Y2TaVO8 (space group I-4m2) by vdW-DF-C09 (remark: doubtful: it includes the strain energy of another functional's geometry) -> ΔH_mix relative to YVO4 (I41/amd) and YTaO4 (I41/amd) 1.824 meV/atom